Calculated properties

α-quartz SiO2 (P3221) by HSE06@PBE => calculated band gap 7.7 eV [experiment: band gap = 9.0 eV (quartz, approximate)]
beta-trisilicon tetranitride, (0001) facet, 4.4-Å-thick slab by PW91 => calculated band gap 1.3 eV [experiment: bulk Si3N4 (amorphous): band gap = 5.0 eV (approximate value)]
TaNb₂P₃ (Cc, #9) by PBEsol => calculated band gap 0.0 eV
Ni2Cu3 (C2/m), (100) surface, 7.2 Å film by LDA => calculated band gap 0.0 eV